Calculated properties

Re3N (No. 187) by HSE06 => E_f -0.1 eV per atom
Ba3Sr4O7 (No. 71) by TM (remark: doubtful: it includes the strain energy of another functional's geometry) => E_f -2.7 eV per atom